- Pb2CdS3 (Immm): PBEsol volume 23.6 Å³ per atom